DFT results

## Dy<sub>2</sub>Na<sub>3</sub>O<sub>6</sub>Tb [No. 12]
r2SCAN results
remark: 4f levels left out
E above hull: 12 meV per atom
D<sub>calc</sub>: 6.49 g/cm3

## CaY2Al9 [R-3m]
r2SCAN results
calculated band gap E<sub>g</sub>: 0.00 eV

## As<sub>4</sub>Cs<sub>2</sub>Mg<sub>3</sub>Sn [No. 8], Mössbauer hyperfine parameters of 119Sn
r2SCAN+rVV10 results
Sn IS vs. CaSnO<sub>3</sub> or SnO<sub>2</sub>: 1.74 mm/s
ΔE<sub>Q</sub>(Sn): 0.77 mm/s
zz component of the Sn electric-field-gradient tensor in its principal axis system: -8.19 ×10²¹ V/m²
EFG asymmetry parameter η at the Sn site: 0.95

## MgPdYb [No. 62]
r2SCAN results
average Bader charge of Yb: 1.27 e
average Bader charge of Mg: 1.36 e
average Bader charge of Pd: -2.63 e

## AgBeCl<sub>4</sub> [No. 82]
r2SCAN+rVV10 results
formation energy from the elements: -1.08 eV atom⁻¹

## AmCdO<sub>7</sub>SbTi [No. 74]
r2SCAN results
J<sub>s</sub>: 0.51 T

## CeGaBr [P-3m1]
r2SCAN+rVV10 results
CBM effective mass: 0.72 mₑ

## AgCl<sub>5</sub>CuTl<sub>2</sub> [No. 36]
r2SCAN+U+rVV10 results
N(E<sub>F</sub>) including spin-orbit coupling: 0.54 per eV per atom

## Mo3C2 [R-3c]
r2SCAN results
abs. cross section per particle volume (small sphere in water, 400–700 nm): 13 μm²/μm³
abs. cross section per particle volume (small sphere in water, 700–1350 nm): 3.9 μm²/μm³

## HfK<sub>3</sub>Sc<sub>3</sub>Te<sub>8</sub> [No. 166]
r2SCAN+rVV10 results
atomic volume: 33.4 A^3/atom

## Br<sub>6</sub>FeIr [No. 163]
r2SCAN+U+rVV10 results
spacing between the uppermost valence band and the next one of like spin: 0.00 eV

## GeLa<sub>5</sub>Se<sub>4</sub> [No. 87]
r2SCAN+rVV10 results
electronic DOS at the Fermi energy: 0.46 per eV per atom